Simulation summary

Task: estimate the DFT (r2SCAN) result for a Zn atom (bonded to 4 O; 3.46 Å from the defect) at an O vacancy (charge +2; the missing O was bonded to 1 In and 2 Ga; nearest metals Ga at 1.9 Å, Ga at 2.2 Å, In at 2.7 Å, Ga at 3.2 Å and Zn at 3.5 Å) in InGaZnO₄ (amorphous, low density, 5.24 g/cm³) (remark: such values missed their lab check; a learned potential made the glass).
Answer: zinc-67 quadrupolar coupling C_Q 22.7 MHz and ηQ 0.39